{"compound": "BaNCSCl", "space_group": "P21/m", "system": "(010) surface, 9.1 Å film", "method": "DFT (PBE)", "electron affinity [eV]": 1.71}